DFT results

Calculations on the (010) Cu2Th2Tl surface in Cmmm with r²SCAN yield a work function Φ of 4.13 eV. Calculations on the (10-11) Al2CoFe4 surface in R-3m with r²SCAN yield a work function Φ of 4.05 eV.